DFT results

At the RPBE on rescaled r²SCAN geometries level, C bound to the Ta vacancy in N5Ta4 (No. 87) (C coordination: 1 N, host N off-site) (remark: not checked against measurements; a site further from the vacancy may bind it more) shows a binding energy of interstitial C to the vacancy (positive if they attract, without zero-point energy) of 0.28 eV and a binding energy of interstitial C to the vacancy (positive if they attract, with zero-point energy from r2SCAN) of 0.27 eV.

According to DFT (r2SCAN), C bound to the Al vacancy in AlN2Ti (No. 141) (C coordination: 1 N, host N off-site) (remark: not checked against measurements; a site further from the vacancy may bind it more; the lone vacancy reconstructs, with one Ti atom moved from its own site to a site of Al) has a binding energy of interstitial C to the vacancy (positive if they attract, without zero-point energy) of -0.05 eV and a binding energy of interstitial C to the vacancy (positive if they attract, with zero-point energy) of -0.04 eV.

According to r²SCAN+rVV10 on rescaled r²SCAN geometries, C bound to the Al vacancy in AlMo3 (No. 223) (C at a site neighboring 6 Mo) (remark: not checked against measurements) has a binding energy of interstitial C to the vacancy (positive if they attract, without zero-point energy) of 2.05 eV and a binding energy of interstitial C to the vacancy (positive if they attract, with zero-point energy from r2SCAN) of 2.10 eV.

At the RPBE on rescaled r²SCAN geometries level, C bound to the Zr vacancy in B2Zr (No. 191) (C coordination: 3 B, host B off-site) (remark: not checked against measurements) shows a binding energy of interstitial C to the vacancy (positive if they attract, without zero-point energy) of 1.16 eV and a binding energy of interstitial C to the vacancy (positive if they attract, with zero-point energy from r2SCAN) of 1.21 eV.